Computed values

The (100) surface of LaYO2Te (space group I4mm) (4.0 Å film) was studied in HSE, where its calculated band gap equals 2.63 eV.